rev-vdW-DF2 gives the reaction Rh(CH2CHCH2)(CO)2* → Rh(CH2CHCH)(CO)2* + H* on Rh(111) precovered with 2.0 CH2CHCH2 per nm² (1.01 nm² cell) a d(C–H) at the transition state for the bond being cleaved of 1.54 angstrom, an absolute value of the transition-state imaginary frequency, frozen slab of 785 1/cm, a transition-state net Bader charge of the adsorbate of -0.60 e and a ZPE difference between transition state and initial state of -0.23 eV.
rev-vdW-DF2 predicts that the CHCHCCH* + O* → CHCCHC* + OH* step on the (100) surface of Ir has a d(C–H) at the transition state for the bond being cleaved of 1.38 angstrom, a d(H–O) at the transition state for the incipient bond of 1.23 angstrom, an absolute value of the transition-state imaginary frequency, frozen slab of 1420 1/cm, a transition-state net Bader charge of the adsorbate of -1.19 e and a ZPE difference between transition state and initial state of -0.12 eV.
rev-vdW-DF2 predicts that Ni(iPr-amd)2* → Ni(CH3CH(CH3)NC(CH3)NC(CH3)CH3)(iPr-amd)* + H* on Al/Ni-terminated NiAl(110) at a CH3 precoverage of 7.3 nm⁻² (1.64 nm² cell, iPr-amd: N,N'-diisopropylacetamidinate) has a d(C–H) at the transition state for the bond being cleaved of 2.08 angstrom, an absolute value of the transition-state imaginary frequency, frozen slab of 214 1/cm, a transition-state net Bader charge of the adsorbate of -0.17 e and a ZPE difference between transition state and initial state of -0.18 eV.
rev-vdW-DF2 gives the surface reaction CH3N_ads → CH2N_ads + H_ads on single-crystal Pt(111) a d(C–H) at the transition state for the bond being cleaved of 1.52 angstrom, an absolute value of the transition-state imaginary frequency, frozen slab of 793 1/cm, a transition-state net Bader charge of the adsorbate of -0.23 e and a ZPE difference between transition state and initial state of -0.16 eV.
rev-vdW-DF2 gives the reaction Ru(cymene)(chd)* + O* → Ru(cyclo[C(C(CH3)2)CHCHC(CH3)CHCH])(chd)* + OH* on Ru(0001) precovered with 7.5 O per nm² (1.59 nm² cell, chd: 1,3-cyclohexadiene, cymene: p-cymene) a d(C–H) at the transition state for the bond being cleaved of 1.46 angstrom, a d(H–O) at the transition state for the incipient bond of 1.13 angstrom, an absolute value of the transition-state imaginary frequency, frozen slab of 837 1/cm, a transition-state net Bader charge of the adsorbate of 0.00 e and a ZPE difference between transition state and initial state of -0.18 eV.
rev-vdW-DF2 predicts that the surface reaction CH3C(C)CH2* → CH2C(C)CH2* + H* on aluminum-terminated D023-ZrAl3(110) has a d(C–H) at the transition state for the bond being cleaved of 1.59 angstrom, an absolute value of the transition-state imaginary frequency, frozen slab of 1220 1/cm, a transition-state net Bader charge of the adsorbate of -2.93 e and a ZPE difference between transition state and initial state of -0.17 eV.
rev-vdW-DF2 predicts that the reaction HCOOH* → COOH* + H* on Mo(110) precovered with 1.1 PhMe per nm² (1.75 nm² cell) (remark: the barrier may be too high, as the path starts above the reactants' lowest state) has a d(C–H) at the transition state for the bond being cleaved of 1.42 angstrom, an absolute value of the transition-state imaginary frequency, frozen slab of 572 1/cm, a transition-state net Bader charge of the adsorbate of -1.00 e and a ZPE difference between transition state and initial state of -0.14 eV.
rev-vdW-DF2 gives CH3CHCH3* → CH3CCH3* + H*, Al/Cu-terminated η2-CuAl(001), axes b < c < a a d(C–H) at the transition state for the bond being cleaved of 2.23 angstrom, an absolute value of the transition-state imaginary frequency, frozen slab of 380 1/cm, a transition-state net Bader charge of the adsorbate of -1.19 e and a ZPE difference between transition state and initial state of -0.20 eV.